[PBEsol+SOC] MgZrTiO₅ (Cmc2₁), point defect N_O (site 5 of 5), dopant: N, 10%: net spin magnetisation per cell = 0.999 μ_B, maximum local spin moment = 0.528 μ_B, magnitude of the largest atomic orbital magnetic moment = 0.001 μ_B
[DFT (LDA)] CdZn₂O₃ (Pm), point defect Fe_Zn (site 2 of 4), 1/8 substitution (remark: doubtful: the moment doesn't fit the electron count, so bands are partly filled on this k-mesh): net spin magnetisation per cell = 4.564 μ_B, maximum local spin moment = 3.881 μ_B
[DFT-r2SCAN] barium nickelate (P6₃mc), point defect P_Ni, dopant: P, 16.7%: net spin magnetisation per cell = 1 μ_B
[r2SCAN+D3(BJ)-ATM] Zn₃SSe₂ (I-4m2), point defect As_Se, 1/10 substitution: net spin magnetisation per cell = 1 μ_B, maximum local spin moment = 0.255 μ_B
[DFT (LDA)] MgPb₂Se₃ (P-3m1), neutral point defect Pb_Se (site 4 of 4), supercell size: 48 atoms (remark: doubtful: the moment doesn't fit the electron count, so bands are partly filled on this k-mesh): net spin magnetisation per cell = 0.906 μ_B, maximum local spin moment = 0.314 μ_B
[DFT-r2SCAN] BaMgLaRuO₆ (I-4), point defect Cs_Ba, 1/4 substitution (remark: not the ground state): net spin magnetisation per cell = 11 μ_B, maximum local spin moment = 1.587 μ_B
[r2SCAN+rVV10] BaCrP₂O₇ (P-1), point defect Ga_Cr, 1/4 substitution: net spin magnetisation per cell = 13 μ_B, maximum local spin moment = 3.317 μ_B
[DFT-PBEsol] CaFe₂Ni₃ (P6/mmm), point defect Hf_Ca, 1/6 substitution (remark: doubtful): net spin magnetisation per cell = 40.24 μ_B
[DFT (LDA)] RbNa4I5 (C2/m), neutral I vacancy (next to 4 Na and 2 Rb), 30-atom cell (remark: doubtful: the moment doesn't fit the electron count, so bands are partly filled on this k-mesh): net spin magnetisation per cell = 0.750 μ_B, maximum local spin moment = 0.169 μ_B
[optPBE-vdW] Sb4Te3 (R-3m), Mn substituting for Sb (site 4 of 4), 3.12% Mn (remark: doubtful: the moment doesn't fit the electron count, so bands are partly filled on this k-mesh): net spin magnetisation per cell = 4.934 μ_B, maximum local spin moment = 4.142 μ_B
[rVV10] Hf₂ZrSnSe₈ (P3m1), point defect In_Sn, 1/4 substitution (remark: doubtful: the moment doesn't fit the electron count, so bands are partly filled on this k-mesh): net spin magnetisation per cell = 0.865 μ_B, maximum local spin moment = 0.106 μ_B
[r2SCAN+D3(BJ)] scheelite lutetium phosphate, neutral point defect Liᵢ, supercell size: 24 atoms: net spin magnetisation per cell = 1 μ_B, maximum local spin moment = 0.155 μ_B
[SCAN+rVV10] tristrontium silicate (P4/ncc), point defect H_O (5-fold site), 1/20 substitution: net spin magnetisation per cell = 1 μ_B, maximum local spin moment = 0.064 μ_B
[DFT (LDA)] HZn₂BO₄ (P2₁), point defect Si_B, dopant: Si, 25%: net spin magnetisation per cell = 1 μ_B, maximum local spin moment = 0.580 μ_B
[DFT-PBEsol] Mg2CdO3 (Cc), neutral Mg vacancy (site 2 of 2), 36-atom cell: net spin magnetisation per cell = 2 μ_B, maximum local spin moment = 0.370 μ_B
[r2SCAN+rVV10] alumina (Pbcn), point defect Zn_Al, 1/16 substitution (remark: doubtful: the cell isn't fully relaxed): net spin magnetisation per cell = 1 μ_B, maximum local spin moment = 0.204 μ_B
[DFT-r2SCAN] scheelite-type zirconium silicate, point defect Cr_Zr, 1/8 substitution: net spin magnetisation per cell = 2 μ_B, maximum local spin moment = 2.056 μ_B
[DFT-PBEsol] BeCd₄Te₅ (I-4), point defect Tl_Cd, 1/12 substitution (remark: doubtful: the moment doesn't fit the electron count, so bands are partly filled on this k-mesh): net spin magnetisation per cell = 0.566 μ_B, maximum local spin moment = 0.092 μ_B
[optB88-vdW] indium nitride (F-43m), point defect Cl_N, 1/16 substitution (remark: doubtful): net spin magnetisation per cell = 0.000 μ_B
[HSEsol] Al6C3N2 (R-3m), Re substituting for Al (next to 1 N), 1 in 24 (remark: doubtful): net spin magnetisation per cell = 0.500 μ_B
[DFT-r2SCAN] Co20Al3B6 (Fm-3m), Br substituting for B, 1 in 6 (remark: doubtful): net spin magnetisation per cell = 24.12 μ_B
[HSE12s] NbAu₂ (P6/mmm), point defect Mn_Nb, 1/9 substitution (remark: doubtful): net spin magnetisation per cell = 4.847 μ_B
[N12] LiLa2FeO6 (R-3), Se substituting for Fe, 1 in 4 (remark: not the ground state): net spin magnetisation per cell = 7.999 μ_B, maximum local spin moment = 2.002 μ_B
[DFT-PBEsol] TlCoB2O6 (R-3), Ni substituting for Co, 1 in 4: net spin magnetisation per cell = 1 μ_B, maximum local spin moment = 1.002 μ_B
[r2SCAN+rVV10] CoTeBr (Cm), point defect I_Te, 1/12 substitution: net spin magnetisation per cell = 5 μ_B, maximum local spin moment = 2.240 μ_B
[DFT-r2SCAN] CrZnSF₅ (P1), point defect Al_Zn (4-fold site), 1/4 substitution (remark: doubtful: the run may have ended in a false, metastable or unconverged electronic or spin state): net spin magnetisation per cell = 13 μ_B
[DFT-PBEsol] Ba3Mg2Cu2Sb4 (P-3m1), neutral Ba vacancy (9-fold site), 44-atom cell (remark: doubtful): net spin magnetisation per cell = 0.489 μ_B, maximum local spin moment = 0.034 μ_B
[DFT-r2SCAN] CrRhPt₁₄ (P4/mmm), point defect Ni_Pt (site 5 of 5), 1/28 substitution (remark: doubtful): net spin magnetisation per cell = 9.89 μ_B
[DFT (LDA)] PtPdS₄ (C2/m), point defect Cl_S (next to 2 Pd and 1 Pt), 1/24 substitution (remark: doubtful: the moment doesn't fit the electron count, so bands are partly filled on this k-mesh): net spin magnetisation per cell = 0.673 μ_B, maximum local spin moment = 0.095 μ_B
[DFT-PBEsol] Ca₂CdO₃ (P-3m1), point defect Cl_O (next to 3 Ca and 3 Cd), 1/12 substitution (remark: doubtful: the moment doesn't fit the electron count, so bands are partly filled on this k-mesh): net spin magnetisation per cell = 0.550 μ_B, maximum local spin moment = 0.061 μ_B
[DFT-PBEsol] SrGd₂Al₂O₇ (I4/mmm), neutral point defect Gd_Sr, supercell size: 48 atoms: net spin magnetisation per cell = 62 μ_B, maximum local spin moment = 6.785 μ_B
[DFT-HSE06] neptunium monosulfide (Pm-3m), neutral point defect V_S, supercell size: 32 atoms: net spin magnetisation per cell = 74.54 μ_B, maximum local spin moment = 3.939 μ_B